DFT results

Within DFT-r2SCAN, an O atom (bonded to 2 In and 1 Ga; 3.94 Å from the defect) at an O vacancy (charge +2; the missing O was bonded to 4 In; nearest metals In at 2.2 Å, In at 2.4 Å, In at 2.7 Å, In at 2.8 Å and In at 3.5 Å) in In-Ga-Zn oxide (amorphous, 10:1:1 metal atomic ratio) (remark: not checked against measurements; a learned potential made the glass; without the cell's charged background, about 0.2 eV higher per unit of positive charge; with the core hole its sign may differ) is found to have an initial-state contribution to the O 1s binding energy shift from the average over O atoms in the defect-free film of 0.03 eV and an initial-state chemical shift of the O 1s XPS binding energy from the same atom's defect-free value of -0.02 eV. Within DFT-r2SCAN, an O atom (bonded to 1 In and 2 Ga; 3.46 Å from the defect) at an O vacancy (charge 0; the missing O was bonded to 3 Ga; nearest metals Ga at 1.4 Å, Ga at 1.7 Å, Ga at 2.1 Å, Ga at 3.1 Å and Ga at 3.6 Å) in indium gallium oxide (amorphous, 1 In per 5 Ga) (remark: not checked against measurements; a learned potential made the glass; with the core hole its sign may differ) is found to have an initial-state contribution to the O 1s binding energy shift from the average over O atoms in the defect-free film of 0.02 eV and an initial-state chemical shift of the O 1s XPS binding energy from the same atom's defect-free value of 0.14 eV. An O atom (bonded to 4 Zn; 2.40 Å from the defect) at interstitial H (charge -1; as H on metal; nearest metals Zn at 1.9 Å, In at 1.9 Å, Zn at 2.1 Å, Zn at 2.2 Å and In at 3.4 Å) in In-Ga-Zn oxide (amorphous, 2:1:3 metal atomic ratio) was studied in DFT-r2SCAN (remark: not checked against measurements; a learned potential made the glass; usually not the lowest form at this charge; includes a lasting rearrangement of the glass; without the cell's charged background, about 0.2 eV higher per unit of positive charge; with the core hole its sign may differ), where its initial-state contribution to the O 1s binding energy shift from the average over O atoms in the defect-free film equals 0.03 eV and its initial-state chemical shift of the O 1s XPS binding energy from the same atom's defect-free value equals 0.08 eV. Within DFT-r2SCAN, an O atom (bonded to 1 Ga and 3 Zn; 3.42 Å from the defect) at an O vacancy (charge +2; the missing O was bonded to 4 Zn; nearest metals Zn at 2.4 Å, Zn at 2.5 Å, Zn at 2.7 Å, Zn at 2.8 Å and Zn at 3.2 Å) in gallium zinc oxide (amorphous, 1 Ga per 2 Zn) (remark: not checked against measurements; a learned potential made the glass; without the cell's charged background, about 0.2 eV higher per unit of positive charge; with the core hole its sign may differ) is found to have an initial-state contribution to the O 1s binding energy shift from the average over O atoms in the defect-free film of 0.32 eV and an initial-state chemical shift of the O 1s XPS binding energy from the same atom's defect-free value of 0.13 eV. Within DFT-r2SCAN, an O atom (bonded to 2 In and 1 Ga; 2.41 Å from the defect) at interstitial H (charge -1; as a hydroxyl; nearest metals Ga at 2.4 Å, Ga at 2.4 Å, Ga at 2.5 Å, In at 2.6 Å and Ga at 2.8 Å) in In-Ga-Zn oxide (amorphous, 1:4:1 metal atomic ratio) (remark: not checked against measurements; a learned potential made the glass; metals trap two of the electrons, and in HSE06 such forms are almost never as stable as charge +1; includes a lasting rearrangement of the glass; without the cell's charged background, about 0.2 eV higher per unit of positive charge; with the core hole its sign may differ) is found to have an initial-state contribution to the O 1s binding energy shift from the average over O atoms in the defect-free film of -0.56 eV and an initial-state chemical shift of the O 1s XPS binding energy from the same atom's defect-free value of -0.39 eV. Within DFT-r2SCAN, an O atom (bonded to 1 In and 2 Ga; to 2 In and 2 Ga without the defect; 2.54 Å from the defect) at an O vacancy with one H 2.9 Å away (charge -1; as H on metal; the missing O was bonded to 1 In and 2 Ga; the metals nearest to the vacant site are Ga at 1.4 Å, Ga at 1.6 Å, In at 2.2 Å, Ga at 2.8 Å and Ga at 3.5 Å) in In-Ga-Zn oxide (amorphous, 2:3:1 metal atomic ratio) (remark: not checked against measurements; a learned potential made the glass; metals trap two of the electrons, and in HSE06 such forms are almost never as stable as charge +1; without the cell's charged background, about 0.2 eV higher per unit of positive charge; with the core hole its sign may differ) is found to have an initial-state contribution to the O 1s binding energy shift from the average over O atoms in the defect-free film of -0.16 eV and an initial-state chemical shift of the O 1s XPS binding energy from the same atom's defect-free value of -0.58 eV. An O atom (bonded to 2 In and 2 Ga; 3.06 Å from the defect) at interstitial H (charge +1; as a hydroxyl; nearest metals Ga at 2.5 Å, Ga at 2.5 Å, Zn at 2.9 Å, In at 3.0 Å and In at 3.9 Å) in In-Ga-Zn oxide (amorphous, 1:2:1 metal atomic ratio) was studied in DFT-r2SCAN (remark: not checked against measurements; a learned potential made the glass; without the cell's charged background, about 0.2 eV higher per unit of positive charge; with the core hole its sign may differ), where its initial-state contribution to the O 1s binding energy shift from the average over O atoms in the defect-free film equals 0.19 eV and its initial-state chemical shift of the O 1s XPS binding energy from the same atom's defect-free value equals 0.08 eV. Within DFT-r2SCAN, an O atom (neighbours Zn at 1.92 Å (which has 4 O), Zn at 1.95 Å (4 O), Zn at 2.05 Å (3 O), Zn at 2.05 Å (4 O); 3.59 Å from the defect) at an O vacancy holding one H (charge -1; as H on metal; the missing O was bonded to 4 Zn; nearest metals Zn at 1.9 Å, Zn at 2.0 Å, Zn at 2.1 Å, Zn at 2.2 Å and Zn at 3.4 Å) in gallium zinc oxide (amorphous, 1 Ga per 5 Zn) (remark: not checked against measurements; a learned potential made the glass; it may ionize in a larger cell; metals trap two of the electrons, and in HSE06 such forms are almost never as stable as charge +1; without the cell's charged background, about 0.2 eV higher per unit of positive charge; with the core hole its sign may differ) is found to have an initial-state contribution to the O 1s binding energy shift from the average over O atoms in the defect-free film of -0.19 eV and an initial-state chemical shift of the O 1s XPS binding energy from the same atom's defect-free value of -0.46 eV.